Calculated properties

formula  case  method  remark  net Rh GPC at 200 °C [atoms/nm²]
thermal ALD of Rh on Rh(111) from Rh(Me-amd)(CO)2, then H2  doses: 10 Pa for 2 s then 100 Pa for 10 s, with 5 s purges, Me-amd: N,N'-dimethylacetamidinate  a mean-field microkinetic model on r²SCAN+rVV10//rev-vdW-DF2 (worse than guessing on published processes)  this model missed its lab check; the model has no sink for the precursor's carbon, so any that stays limits growth; the slab's lower magnetic state isn't used; no growth of Rh; that may be false, as this functional puts deposition too far uphill  0.00